According to HSE06, the (100) facet of CaTi₂WO₈ (calcium titanium tungsten oxide) in C2/m, monoclinic (10.5-Å-thick slab) has an ionisation energy of 7.8 eV.
At the MS0 level, the (010) surface of Ag2CdSiS3Se in Cm (3.9 Å film) shows an ionisation energy of 5.8 eV.
According to r2SCAN, the (112̄0) facet of ordered AlAs₀.₅Sb₀.₅ in P3m1, trigonal (4.2-Å-thick slab) has an ionisation energy of 5.7 eV.
At the HSE06 level, the (112̄0) facet of Be1 S2 Se2 Zn3 in R3m, rhombohedral (5.7-Å-thick slab) shows an ionisation energy of 6.6 eV.